With r²SCAN, we obtain for Sc4ZrN5 (Cmmm) a net spin moment of 0.0 μB/atom.
Calculations on ordered Ge0.5Si0.5P (R3m) with r²SCAN yield a formation energy from the elements of -0.1 eV atom⁻¹.
With the study of adsorption in BEEF-vdW (on RPBE's structures), we obtain for the (0001) surface of Zr12Au4C9Bi6 (P-31m) a BEEF-vdW ensemble uncertainty in the F adsorption energy of 0.36 eV.
With r²SCAN, we obtain for the (110) surface of Sc2SbAs (P4/nmm) a work function Φ of 4.3 eV.